DFT results

Within PET-OMAD-S (machine-learned potential), trigonal GaAlNP [P3m1, No. 156] is found to have a frequency of the lowest Γ-point optical mode (negative values denote imaginary frequencies) of 62.64 1/cm.

BaLiCu2 [R3m] was studied in HSE, where its frequency of the lowest Γ-point optical mode (negative values denote imaginary frequencies) equals 44.88 1/cm.